Calculated properties

When AlInCu2Te2Se2 in #1 is calculated with r²SCAN, the E_f is -0.5 eV atom⁻¹.
When TiNbCu2 in P4/mmm is calculated with r2SCAN-L (remark: doubtful: it includes the strain energy of another functional's geometry), the E_f is 0.0 eV atom⁻¹.
We ran r2SCAN+rVV10 on Na3HCl2 in #164 and found that its E_f is -1.5 eV atom⁻¹.
When InScF4 in #15 is calculated with r²SCAN, the E_f is -3.5 eV atom⁻¹.
When Al8CuAgW2 in #149 is calculated with HSE (remark: doubtful: it includes the strain energy of another functional's geometry), the E_f is 0.0 eV atom⁻¹.
When K2SbO3F in #107 is calculated with GGA-PBEsol, the E_f is -1.9 eV atom⁻¹.
When Mg4NbS3O2 in Cm is calculated with HSE, the E_f is -1.5 eV atom⁻¹.
When Cd2Hg3STe4 in Cm is calculated with PBEsol+D3(BJ) (remark: doubtful: it includes the strain energy of another functional's geometry), the E_f is -0.2 eV atom⁻¹.
We ran HSE on CaSrSeTe in R3m and found that its E_f is -2.0 eV atom⁻¹.
We ran GGA-PBEsol on InCaP in #156 and found that its E_f is -0.7 eV atom⁻¹.
We ran MACE-MPA-0+D3(BJ) (machine-learned potential) on V4I3Br5 in Cm (remark: not the ground state) and found that its E_f is -0.9 eV atom⁻¹.
In experiments on La2Se3 (I-43d), the formation enthalpy is -223 kcal/mol (298 K). We ran GGA-PBEsol on La2Se3 in #11 and found that its E_f is -2.0 eV atom⁻¹.
We ran HSE on AlZnLa in #12 (remark: doubtful: it includes the strain energy of another functional's geometry) and found that its E_f is -0.4 eV atom⁻¹.
When Nb3W3Mo3Mn2Fe in Imm2 is calculated with rVV10 (remark: doubtful: it includes the strain energy of another functional's geometry), the E_f is 0.0 eV atom⁻¹.
When V2HfS4Se2 in #164 is calculated with r2SCAN+rVV10, the E_f is -1.2 eV atom⁻¹.
When NbGaO4 in #63 is calculated with MACE-MPA-0 (machine-learned potential), the E_f is -2.3 eV atom⁻¹.
When Sr2CdSe2F2 in P-4m2 is calculated with PET-MAD-S 1.6 (machine-learned potential), the E_f is -2.7 eV atom⁻¹.
When Cd3ZnTe4 in #160 is calculated with rev-vdW-DF2, the E_f is -0.5 eV atom⁻¹.
When HfSe2 in Pbca is calculated with optB88-vdW (remark: doubtful: it includes the strain energy of another functional's geometry), the E_f is -1.2 eV atom⁻¹.
We ran GGA-PBEsol on In2Ga4AlN7 in Imm2 (remark: doubtful: two programs disagree under PBEsol) and found that its E_f is -0.5 eV atom⁻¹.
We ran LDA on ZrP2O6F2 in P-3m1 and found that its E_f is -3.0 eV atom⁻¹.
When Y4N2Br5Cl in #8 is calculated with PET-OMAD-S (machine-learned potential), the E_f is -2.1 eV atom⁻¹.
We ran BEEF-vdW on In2AuPtTi2 in #187 and found that its E_f is -0.3 eV atom⁻¹.
We ran RPA@r2SCAN on GaTi2C in #160 and found that its E_f is -0.8 eV atom⁻¹.